When a complex of a substitutional silicon impurity at the germanium site and a substitutional gallium impurity at the germanium site in rutile germanium oxide (P42/mnm) (ground-state configuration in each charge state) is calculated with HSEsol (remark: one charge would lose its carrier to a band; not checked against measurements), the (+/0) charge transition level above the VBM is -0.07 eV, the pressure coefficient of the energy separation from the VBM up to the (+1/0) level is -8 meV/GPa and the d[EC − ε(+1/0)]/dP is 60 meV/GPa.
When Au on C's site in C (Fd-3m) (net spin 3 μB at charge 0 and 2 μB at charge -1) is calculated with r²SCAN (remark: this method missed its lab check), the acceptor ionization energy (0/-) is 3.02 eV and the (0/-) charge transition level below the CBM is 1.34 eV.